{"compound": "gas-phase ligand exchange between CoCl2 and AlI3 to form CoClI and AlClI2", "method": "collision theory for hard spheres 5 Å across", "remark": "not checked against measurements; no saddle was found, and the real rate may be far lower; the pair may be trapped as a complex", "decadic logarithm of an upper limit on the reaction rate constant in cm³ per molecule per second at 100 °C in the high-pressure limit": -9.7, "decadic logarithm of an upper limit on the reaction rate constant in cm³ per molecule per second at 200 °C in the high-pressure limit": -9.6, "decadic logarithm of an upper limit on the reaction rate constant in cm³ per molecule per second at 300 °C in the high-pressure limit": -9.6, "decadic logarithm of an upper limit on the reaction rate constant in cm³ per molecule per second at 400 °C in the high-pressure limit": -9.5}
{"compound": "gas-phase ligand exchange between HfH2I2 and BH3 to form HfH3I and BH2I", "method": "collision-limit rate theory on CCSD(T)//ωB97X-D3(BJ)", "remark": "not checked against measurements; no saddle was found, and the real rate may be far lower; one step's saddle wasn't found in DFT; the pair may be trapped as a complex", "decadic logarithm of an upper limit on the reaction rate constant in cm³ per molecule per second at 100 °C in the high-pressure limit": -27.6, "decadic logarithm of an upper limit on the reaction rate constant in cm³ per molecule per second at 200 °C in the high-pressure limit": -23.6, "decadic logarithm of an upper limit on the reaction rate constant in cm³ per molecule per second at 300 °C in the high-pressure limit": -20.9, "decadic logarithm of an upper limit on the reaction rate constant in cm³ per molecule per second at 400 °C in the high-pressure limit": -19.0}
{"compound": "gas-phase ligand exchange between ZrH2Cl2 and AlH3 to form ZrH3Cl and AlH2Cl", "method": "collision-limit rate theory on PBE0-D3(BJ)//ωB97X-D3(BJ)", "remark": "not checked against measurements; no saddle was found, and the real rate may be far lower; the pair may be trapped as a complex", "decadic logarithm of an upper limit on the reaction rate constant in cm³ per molecule per second at 100 °C in the high-pressure limit": -17.0, "decadic logarithm of an upper limit on the reaction rate constant in cm³ per molecule per second at 200 °C in the high-pressure limit": -15.2, "decadic logarithm of an upper limit on the reaction rate constant in cm³ per molecule per second at 300 °C in the high-pressure limit": -14.0, "decadic logarithm of an upper limit on the reaction rate constant in cm³ per molecule per second at 400 °C in the high-pressure limit": -13.2}
{"compound": "gas-phase protolysis Cu(iPr-amd) + CH3CH(CH3)OH → Cu(CH3CH(CH3)O) + HiPr-amd", "system": "HiPr-amd: N,N'-diisopropylacetamidine, iPr-amd: N,N'-diisopropylacetamidinate", "method": "collision-limit rate theory on PW6B95-D3(BJ)//ωB97X-D3(BJ)", "remark": "the same calculation in ωB97M-V missed its lab check on rates; no saddle was found, and the real rate may be far lower; the pair may be trapped as a complex", "decadic logarithm of an upper limit on the reaction rate constant in cm³ per molecule per second at 100 °C in the high-pressure limit": -16.2, "decadic logarithm of an upper limit on the reaction rate constant in cm³ per molecule per second at 200 °C in the high-pressure limit": -14.7, "decadic logarithm of an upper limit on the reaction rate constant in cm³ per molecule per second at 300 °C in the high-pressure limit": -13.7, "decadic logarithm of an upper limit on the reaction rate constant in cm³ per molecule per second at 400 °C in the high-pressure limit": -13.0}
{"compound": "gas-phase ligand exchange between Al(C2H5)2F and Zn(C2H5)2 to form Al(C2H5)3 and Zn(C2H5)F", "method": "collision-limit rate theory on ωB97M-V//ωB97X-D3(BJ)", "remark": "not checked against measurements; no saddle was found, and the real rate may be far lower", "decadic logarithm of an upper limit on the reaction rate constant in cm³ per molecule per second at 100 °C in the high-pressure limit": -22.3, "decadic logarithm of an upper limit on the reaction rate constant in cm³ per molecule per second at 200 °C in the high-pressure limit": -19.7, "decadic logarithm of an upper limit on the reaction rate constant in cm³ per molecule per second at 300 °C in the high-pressure limit": -18.0, "decadic logarithm of an upper limit on the reaction rate constant in cm³ per molecule per second at 400 °C in the high-pressure limit": -16.8}
{"compound": "the gas-phase oxidative addition Rh(MeCp) + Cl2 → Rh(MeCp)Cl2", "method": "collision theory for hard spheres 5 Å across", "remark": "not checked against measurements; no saddle was found, and the real rate may be far lower; needs a change of spin, so may be far slower; may be far slower at low pressure", "decadic logarithm of an upper limit on the high-pressure rate constant k_∞ (cm³ molecule⁻¹ s⁻¹) on the singlet potential energy surface at 100 °C": -9.5, "decadic logarithm of an upper limit on the high-pressure rate constant k_∞ (cm³ molecule⁻¹ s⁻¹) on the singlet potential energy surface at 200 °C": -9.5, "decadic logarithm of an upper limit on the high-pressure rate constant k_∞ (cm³ molecule⁻¹ s⁻¹) on the singlet potential energy surface at 300 °C": -9.4, "decadic logarithm of an upper limit on the high-pressure rate constant k_∞ (cm³ molecule⁻¹ s⁻¹) on the singlet potential energy surface at 400 °C": -9.4}
{"compound": "gas-phase ligand exchange between TiHCl3 and AlH3 to form TiH2Cl2 and AlH2Cl", "method": "collision-limit rate theory on PBE0-D3(BJ)//ωB97X-D3(BJ)", "remark": "not checked against measurements; no saddle was found, and the real rate may be far lower", "decadic logarithm of an upper limit on the reaction rate constant in cm³ per molecule per second at 100 °C in the high-pressure limit": -13.4, "decadic logarithm of an upper limit on the reaction rate constant in cm³ per molecule per second at 200 °C in the high-pressure limit": -12.3, "decadic logarithm of an upper limit on the reaction rate constant in cm³ per molecule per second at 300 °C in the high-pressure limit": -11.5, "decadic logarithm of an upper limit on the reaction rate constant in cm³ per molecule per second at 400 °C in the high-pressure limit": -11.0}
{"compound": "gas-phase ligand exchange between Hf(CH3)2I2 and Al(CH3)3 to form Hf(CH3)3I and Al(CH3)2I", "method": "collision-limit rate theory on PW6B95-D3(BJ)//ωB97X-D3(BJ)", "remark": "not checked against measurements; no saddle was found, and the real rate may be far lower", "decadic logarithm of an upper limit on the reaction rate constant in cm³ per molecule per second at 100 °C in the high-pressure limit": -13.2, "decadic logarithm of an upper limit on the reaction rate constant in cm³ per molecule per second at 200 °C in the high-pressure limit": -12.3, "decadic logarithm of an upper limit on the reaction rate constant in cm³ per molecule per second at 300 °C in the high-pressure limit": -11.6, "decadic logarithm of an upper limit on the reaction rate constant in cm³ per molecule per second at 400 °C in the high-pressure limit": -11.1}